First-principles data

Within DFT-r2SCAN, the (111) surface of Ir2MnGa (Fm-3m) (ending in half a plane of Ga over Ir) is found to have a half the trace of the surface stress tensor (tensile positive) of 1.5 N/m.
The (110) surface of Cu3AsSe3S (Cm) (ending in Cu over Se and Cu and, on the other side, ending in Se over Cu) was studied in DFT-r2SCAN, where its mean surface energy γ equals 0.40 J m⁻² and its tensile surface stress averaged over both faces and all in-plane directions equals 0.0 N/m.
N_O in scheelite-type strontium tungstate (in the growth that favours it most) was studied in r²SCAN with HSE06 band edges (remark: further charges may be stable), where its defect formation energy at mid-gap equals 2.11 eV.
Within r²SCAN with HSE06 band edges, Li_Zn in Zn₃GaAlSe₆ (R3, no. 146) (remark: further charges may be stable) is found to have a charge-state transition level (0/-1) referenced to the VBM of 0.83 eV and a charge-state transition level (0/-1) under the CBM of 1.75 eV.
Within r²SCAN with HSE06 band edges, S_O in Ge₃O₄ (P4₂/mbc, no. 135) (site 8g at 0.33 0.83 0.25, in the growth that favours it most) (remark: further charges may be stable) is found to have a defect formation energy at mid-gap of 1.38 eV.
Interstitial O in Ba3Zr2O7 (I4/mmm) was studied in r²SCAN with HSE06 band edges (remark: further charges may be stable), where its emission linewidth at 300 K for electron capture by the -1 charge state equals 0.71 eV.
Within DFT-HSE06, the (22-1) face of potassium yttrium tungstate (KYW₂O₈) (C2/c, no. 15) (terminated by O over KWO, from the bulk band edges) is found to have an E_vac − E_VBM of 7.93 eV.
Pm_Ga in Ga₂SiSe (I-42d, no. 122) (in the growth that favours it most) was studied in r²SCAN with HSE06 band edges, where its defect formation energy at mid-gap equals 3.13 eV.